First-principles data

Crystal & Space group & Theory & Remark & Result \\
\hline
rhombohedral titanium vanadium oxide (TiVO$_{3}$) & R3c & Boltzmann equation in r2SCAN+U & without scattering by spins & ratio of maximum to minimum directional lattice thermal conductivity at room temperature from the Boltzmann transport equation with r2SCAN+U 1.20; r2SCAN+U BTE phonon thermal conductivity κ$_{ph}$ in the direction of poorest heat conduction at room temperature 14.05 W/mK; r2SCAN+U direction-averaged lattice thermal conductivity κ$_{L}$ at room temperature 15.0 W/mK \\
rhombohedral Bi$_{2}$Ge$_{4}$Se$_{7}$ & R$\bar{3}$m & r2SCAN+D4 & - & total magnetic moment per atom 0.0 μ_B/atom \\
LuHfN2 & R-3m & DFT (r2SCAN) & - & formation energy -2.0 eV/atom \\
cubic In$_{4}$Bi$_{3}$ intermetallic & I$\bar{4}$3d & r2SCAN+rVV10 & - & ρ 8.85 g cm⁻³; crystal binding energy relative to isolated atoms 2.59 eV/atom; density of states at the Fermi level 0.55 per eV per atom \\